Computed values

transition-state theory on r2SCAN+rVV10 run on hydrogen-covered silicon (001)-2×1 surface containing rebonded SB steps, reaction SnH4(g) + H* → SnH3* + H2(g) (exchange with a surface group; the two bonds swap partners) at a surface Si atom that is rebonded to a step, 4.73 nm² cell (remark: not checked against measurements; a lower path may exist) finished: log10 of the number of barrier crossings per second per free site from the gas at 1 Torr, 400 °C = -12.2, log10 of the number of barrier crossings per second per free site from the gas at 1 Torr, 600 °C = -8.5, log10 of the number of barrier crossings per second per free site from the gas at 1 Torr, 800 °C = -6.2, log10 of the number of barrier crossings per second per free site from the gas at 1 Torr, 1000 °C = -4.6, log10 of the rate coefficient in s⁻¹ for crossing the barrier out of the adsorbed state at 400 °C = -4.4, log10 of the rate coefficient in s⁻¹ for crossing the barrier out of the adsorbed state at 600 °C = -0.5
transition-state theory on HSE06-D3(BJ)//r2SCAN+rVV10 with a CCSD(T) cluster correction run on α-cristobalite SiO2(101) with 4.9 F per nm², etch step (*O)3SiF + H2O(g) → (*O)2SiF(OH) + *OH (H2O breaking the Si-O back bond), 1.63 nm² cell (remark: r2SCAN+rVV10 missed its lab check on barriers) finished: decadic logarithm of the barrier-crossing frequency per vacant site in s⁻¹ from the gas at 1 Torr and 25 °C = -17.8, decadic logarithm of the barrier-crossing frequency per vacant site in s⁻¹ from the gas at 1 Torr and 250 °C = -9.2, decadic logarithm of the barrier-crossing frequency per vacant site in s⁻¹ from the gas at 1 Torr and 600 °C = -4.5, common logarithm of the rate coefficient in s⁻¹ for crossing the barrier from the adsorbed state at 25 °C = -12.0, common logarithm of the rate coefficient in s⁻¹ for crossing the barrier from the adsorbed state at 250 °C = -2.1
transition-state theory on HSE06-D3(BJ)//r2SCAN+rVV10 run on otherwise hydrogen-terminated Si(001) 2x1 surface, reaction Si3H8(g) → Si2H5* + SiH3* (dissociative adsorption) at neighbouring atoms of two dimers in one row (bare Ge and bare Ge), 2.36 nm² cell (remark: r2SCAN+rVV10 missed its lab check on barriers) finished: log10 of the number of barrier crossings per second per free site from the gas at 1 Torr, 400 °C = 2.9, log10 of the number of barrier crossings per second per free site from the gas at 1 Torr, 600 °C = 2.3, log10 of the number of barrier crossings per second per free site from the gas at 1 Torr, 800 °C = 1.9, log10 of the number of barrier crossings per second per free site from the gas at 1 Torr, 1000 °C = 1.7, log10 of the rate coefficient in s⁻¹ for crossing the barrier out of the adsorbed state at 400 °C = 9.0, log10 of the rate coefficient in s⁻¹ for crossing the barrier out of the adsorbed state at 600 °C = 9.6